Simulation summary

[vdW-DF-cx] CaSb8Sr3 (Cm, monoclinic): volume per atom = 30.6 Å³/atom
[DFT-LDA] LaLi3Sb2 (P-3m1, trigonal): volume per atom = 21.6 Å³/atom